First-principles data

formula  system  theory  remark  result
tetragonal (P42/nmc) HfO2 co-doped with 6.25 at.% Si and 6.25 at.% Sn (cation basis)  zero stress, one Hf28Si2Sn2O64 special quasirandom structure (SQS)  GGA-PBEsol  not checked against measurements; the tetragonal cell is distorted, and is tetragonal only on average  theoretical E_gap (counting any defect levels) 3.57 eV
tetragonal (P42/nmc) Hf0.5Zr0.5O2 with N on 3.12% and F on 3.12% of the anion sites  zero stress, one Hf16Zr16O60N2F2 special quasirandom structure (SQS)  r²SCAN  not checked against measurements; the tetragonal cell is distorted, and is tetragonal only on average  theoretical E_gap (counting any defect levels) 4.36 eV
antipolar orthorhombic ZrO2 (space group Pbca) with an anion-site N fraction of 3.12% and a compensating O-site vacancy fraction of 1.56%  pseudomorphic to the polar phase's (001) plane biaxially strained by 0%, adopting its own minimum-energy orientation, Zr32O61N2 cell  HSE06 on r2SCAN+rVV10 geometries  not checked against measurements  theoretical E_gap (counting any defect levels) 4.55 eV
Mg:ZrO2 in the antipolar Pbca phase, 6.25 cation% Mg, with compensating V_O on 3.12% of O sites  in-plane lattice fixed to the polar phase's (001) plane at +2% biaxial strain, most stable orientation of this phase, one Zr30Mg2O62 special quasirandom structure  HSE06 on r2SCAN+rVV10 geometries  not checked against measurements  theoretical E_gap (counting any defect levels) 5.13 eV
Sr-doped, O-deficient Pca2_1 Hf0.5Zr0.5O2 with Sr on 3.12% of cation sites and O vacancies on 1.56% (charge-compensating) plus 3.12% (uncompensated) of the O sites  zero stress, one Zr16Hf15SrO61 special quasirandom structure (SQS)  HSE06  not checked against measurements  theoretical E_gap (counting any defect levels) 1.91 eV
zinc blende AlN with Sr on 4.17% of the cation sites and Zr on 4.17% of the cation sites  stress-free, one quasi-random Al44Sr2Zr2N48 cell  r²SCAN  the same calculation in HSE06 missed its lab check  theoretical E_gap (counting any defect levels) 2.32 eV
(Zn, Ti) co-doped layered hexagonal AlN with 16.7% Zn and 16.7% Ti on the cation sites, layers held flat  epitaxially strained to the (0001) plane of the wurtzite phase at +3% biaxial strain, single Al32Zn8Ti8N48 SQS  r2SCAN+rVV10  the same calculation in HSE06 missed its lab check  theoretical E_gap (counting any defect levels) 0.34 eV
La,V co-doped antipolar orthorhombic Pbca ZrO2 with 6.25% La and 6.25% V on the cation sites  zero stress, one Zr28La2V2O64 special quasirandom structure (SQS)  HSE06 on r2SCAN+rVV10 geometries  not checked against measurements  theoretical E_gap (counting any defect levels) 3.03 eV
Pca2₁ Hf0.5Zr0.5O2 with 12.5% La on cation sites, compensated by vacancies on 3.12% of O sites  (111) film, in-plane biaxial strain 0%, a single quasi-random Hf14Zr14La4O62 configuration, best (lowest) unconstrained path found for reversing P in 32 f.u.  HSE06 on r2SCAN+rVV10 geometries  the saddle is unconfirmed  theoretical E_gap (at the transition state) 5.24 eV
(Ca, Sn) co-doped layered hexagonal AlN with 4.17% Ca and 4.17% Sn on the cation sites, layers held flat  zero stress, one Al44Ca2Sn2N48 special quasirandom structure (SQS)  LDA  the same calculation in HSE06 missed its lab check  theoretical E_gap (counting any defect levels) 2.65 eV
wurtzite-phase AlN in which 25% of the cations are replaced by magnesium and 25% by hafnium, with the substituents filling neighboring basal cation layers one by one  homogeneous ferroelectric switching via the layered hexagonal (h-BN-like) state, Al24Mg12Hf12N48 supercell, zero external stress  HSE06 on r2SCAN+rVV10 geometries  -  theoretical E_gap (at the transition state) 3.53 eV
Lu:ZrO2 in the antipolar Pbca phase, 6.25 cation% Lu, with compensating V_O on 1.56% of O sites  in-plane lattice fixed to the polar phase's (111) plane at -2% biaxial strain, most stable orientation of this phase, one Zr30Lu2O63 special quasirandom structure  r²SCAN  not checked against measurements  theoretical E_gap (counting any defect levels) 3.73 eV